Simulation summary

Within optB88-vdW//rev-vdW-DF2, Si2H6(a) → SiH3SiH2(a) + H(a) on the Mo(110) surface with a preadsorbed iodine density of 6.2 atoms/nm² (1.12 nm² cell) (remark: the same calculation in rev-vdW-DF2 missed its lab check on clean surfaces' barriers; any barrier to entering the layer is left out; the saddle is mainly another motion than the bond's breaking; a reactant or product has no intact minimum) is found to have a TS energy vs. gas-phase reactant of -0.26 eV.
Within transition-state theory on r²SCAN+rVV10, the reaction O-H* + AlCl3 → O-AlCl2* + HCl (first ligand exchange) on anatase TiO2(001) surface hydroxylated with 4.7 singly coordinated (terminal) OH per nm² (1.28 nm² cell) (remark: this method missed its lab check on barriers) is found to have a log₁₀ of the first-order rate constant for reaction from the adsorbed state, in s⁻¹, at 100 °C of 2.9, a log₁₀ of the first-order rate constant for reaction from the adsorbed state, in s⁻¹, at 200 °C of 4.9, a log₁₀ of the first-order rate constant for reaction from the adsorbed state, in s⁻¹, at 300 °C of 6.2 and a log₁₀ of the first-order rate constant for reaction from the adsorbed state, in s⁻¹, at 400 °C of 7.1.
Within DFT (r2SCAN), an O atom (bonded to 3 In and 2 Zn; to 3 In and 1 Zn without the defect; 2.79 Å from the defect) at an O vacancy holding two H (charge 0; as two H on metals; the missing O was bonded to 3 In and 1 Zn; nearest metals In at 2.1 Å, In at 2.1 Å, Zn at 2.3 Å, In at 2.5 Å and Zn at 2.9 Å) in a-InGaZnO (In:Ga:Zn = 3:1:1) (remark: not checked against measurements; a learned potential made the glass; with the core hole its sign may differ) is found to have an initial-state chemical shift of the O 1s binding energy from its mean in the defect-free film of 0.24 eV and an initial-state O 1s core-level binding energy shift relative to the same atom in the defect-free structure of 0.08 eV.
Within r²SCAN on HSE06 geometries, the Ti_Hf-F_O associate in ferroelectric orthorhombic HfO2 (charge -1, spin 1, on the O site with 3 Hf at a mean 2.10 Å, about C1 symmetry, nucleus: F with 1 Ti at 2.20 Å, 2 Hf at 2.20 to 2.23 Å and 1 O at 2.45 Å, part of the defect, 2.2 Å from the atom with the most spin) (remark: the electron may be partly the host's own) is found to have an integrated spin magnetization in the atom's Voronoi volume of 0.034 electrons.
gaseous Cu(nacnac)(OH2) (name: aqua(N,N'-dimethyl-2,4-pentanediiminato)copper) was studied in binary-encounter-Bethe (BEB) theory on G0W0 levels//ωB97X-D3(BJ) (remark: not checked against measurements), where its σ_ion (total, electron impact, 8 eV) equals 0.660 Å², its σ_ion (total, electron impact, 10 eV) equals 1.79 Å², its σ_ion (total, electron impact, 12 eV) equals 3.24 Å², its σ_ion (total, electron impact, 15 eV) equals 6.30 Å², its σ_ion (total, electron impact, 20 eV) equals 12.8 Å² and its σ_ion (total, electron impact, 30 eV) equals 22.2 Å².
Ga on Mg's site next to Ga on Mg's site in MgO in Fm-3m (in its lowest form at each charge) was studied in DFT (r2SCAN) (remark: the pair may not be bound; not checked against measurements), where its charge-state transition level (0/2-) referenced to the VBM equals 5.17 eV, its pressure coefficient of the (0/-2) charge transition level with respect to the valence band edge equals 52 meV/GPa and its pressure dependence of the (0/-2) level depth below EC, d(EC − ET)/dP equals 9 meV/GPa.
Within harmonic transition-state theory on optB88-vdW//rev-vdW-DF2, the reaction HfBr4* + SiCl3* → HfBr3* + SiBrCl3* on Si-terminated HfSi(210) (axes b < c < a) (remark: the same calculation in rev-vdW-DF2 missed its lab check on barriers; only an estimate, as no saddle converged) is found to have a log10 k_fwd (s⁻¹ per site, unit coverages) at 200 °C of -9.9, a log10 k_fwd (s⁻¹ per site, unit coverages) at 300 °C of -5.7, a log10 k_fwd (s⁻¹ per site, unit coverages) at 400 °C of -2.8 and a log10 of the backward rate constant in site⁻¹ s⁻¹ at 300 °C and unit coverages of 13.1.
Within PBE0-D3(BJ)/SMD//B3LYP-D4, silicon cluster Si(SiH3)2(OH)-H: Si-H cleavage by aqueous OH⁻ with N(CH3)4⁺ (3 further explicit waters, etchant at 1 mol/L, its parts already together, associative path) (remark: this method missed its lab check; rough, as its top isn't a saddle) is found to have a free energy of activation ΔG_act (25 °C, max. rise from reactants or any prior minimum) of 62.5 kJ/mol and a log10 of the Eyring rate constant per bond (s⁻¹) at 25 °C and 1 M preassociated etchant of 1.8.
Ni_1 on Ir(110) was studied in transition-state theory on RPBE with PBEsol's prefactor (remark: the same calculation in r2SCAN+rVV10 missed its lab check on barriers), where its adatom hop rate per path along the easy diffusion direction at 25 °C equals 15 s⁻¹, its adatom hop rate per path along the easy diffusion direction at 100 °C equals 2600 s⁻¹, its adatom hop rate per path along the easy diffusion direction at 250 °C equals 910000 s⁻¹ and its adatom hop rate per path along the easy diffusion direction at 400 °C equals 2.3e+07 s⁻¹.
Within DFT (r2SCAN), the 11 non-hydroxyl O atoms (those within 4 Å of the defect) at interstitial H (charge -1; as a hydroxyl; nearest metals In at 2.6 Å, Ga at 2.6 Å, In at 2.7 Å, Ga at 2.8 Å and In at 2.8 Å) in a-InGaZnO (In:Ga:Zn = 2:3:1) (remark: not checked against measurements; a learned potential made the glass; metals trap two of the electrons, and in HSE06 such forms are almost never as stable as charge +1; includes a lasting rearrangement of the glass; without the cell's charged background, about 0.2 eV higher per unit of positive charge) is found to have a mean O 1s ΔBE (initial state, same atoms, defective minus defect-free) of -0.34 eV.
The band of the O-H stretch of OH bonded to Hf (the higher in wavenumber of 2 such; one mode per cell) at the reacting site after the step Hf-O-H* + SiH(NMe2)3 → Hf-O-SiH(NMe2)2* + HNMe2 (earlier: HfCl4 binds at O-H and loses Cl as HCl, then H2O replaces the grafted group's Cl with OH, releasing HCl (three times)) on OH-terminated α-cristobalite SiO2(101) with 4.9 single Si-OH groups per nm² (1.6 nm² cell) was studied in DFT-PBEsol (remark: the product may have lower forms), where its avg. bond length (stretching bonds) equals 0.967 Å.
Within r²SCAN on HSE06 geometries, C on O's site next to C on O's site in monoclinic ZrO2 in P21/c (charge -1, spin 1/2, on the O site with 4 Zr at a mean 2.21 Å and the O site with 3 Zr at a mean 2.09 Å, about C1 symmetry, nucleus: Zr with 6 O at 2.03 to 2.51 Å and 1 C at 2.26 Å, 2.26 Å from the atom with the most spin) (remark: hardly checked against measurements for such a metal; this charge is never the stable one; the orbital term is left out, and may be large; the isotropic part lacks core polarization; in a test radical the isotropic part was over 25% off the all-electron value) is found to have a Zr-91 spin-dipolar hyperfine constant A_dip (A∥ = A_iso + 2A_dip) of 3.28 MHz.
An I atom (bonded to Si; accepting an H bond from N) of intact adsorbed SiH2I2 on Si(100)-(2×1), with one NH2 and one H on each dimer, and every NH2 on the same side of the row (coverage 0.85 per nm²) was studied in r²SCAN+rVV10 (remark: at best metastable, as a reacted form is lower), where its bond length d(I-Si) equals 2.64 Å, its d(H···A) of the H-bond accepted from N equals 2.84 Å and its Δz above the uppermost heavy atom of the adsorbate-free surface equals 2.8 Å.
the reaction C2* → 2 C* on Al/Cu-terminated θ-CuAl2(101) was studied in harmonic transition-state theory on r²SCAN+rVV10//rev-vdW-DF2 (remark: the same calculation in rev-vdW-DF2 missed its lab check on barriers; the surface itself rearranges), where its log10 of the forward rate constant in s⁻¹ at 200 °C equals -5.1, its log10 of the forward rate constant in s⁻¹ at 300 °C equals -1.9, its log10 of the forward rate constant in s⁻¹ at 400 °C equals 0.2 and its log10 of the backward rate constant in site⁻¹ s⁻¹ at 300 °C and unit coverages equals 1.0.
Within DFT (r2SCAN), H_i in a-In-Sn-Zn-O (In:Sn:Zn = 1:1:1) (mean over sites, Fermi level at the conduction band minimum, against ½H2) (remark: a learned potential made the glass; not checked against measurements; some of its traps are shallow in r2SCAN, and may ionise in a larger cell) is found to have a formation energy at charge -1 of 1.00 eV.
Within r²SCAN with half a core hole, an O atom (neighbours Ga at 1.89 Å (which has 4 O), Ga at 1.89 Å (4 O), Ga at 1.98 Å (5 O)) in amorphous In-Ga oxide (In:Ga = 1:1) (defect-free, quenched sample 7, 1 eV broadening, energy scale calibrated to ZnO's measured peak) (remark: not checked against measurements; a learned potential made the glass) is found to have a cross section at the 1st of 3 maxima in the O K-edge NEXAFS spectrum of 1.25 Mb, a σ_abs at O K-edge peak 2 of 3 of 0.99 Mb and an O K-edge XANES peak cross-section (peak 3 of 3) of 1.26 Mb.